| Compound | Space group | Functional | Result |
|---|---|---|---|
| hexagonal Al₃RhHf₂ | No. 194 | r²SCAN | calculated E_gap with SO coupling 0.00 eV |
| MgGa2O4 | R3m | r²SCAN | stiffness coefficient c11 337 GPa; stiffness coefficient c12 131 GPa; stiffness coefficient c13 104 GPa; stiffness coefficient c33 332 GPa; stiffness coefficient c44 76.7 GPa; stiffness coefficient c14 30.8 GPa |